Task: estimate the r²SCAN+rVV10 result for a free-standing TiO₂(110) thin film (rutile, P42/mnm, 6 cation layers) (2×1 cell, bare, doped with 1 N for O and 1 F for O per 38 Å² cell, dopants in the second cation layer) (remark: not checked against measurements).
Answer: shortest distance from N to F 2.54 Å and mean change in the bond vectors far from the dopants 0.00 Å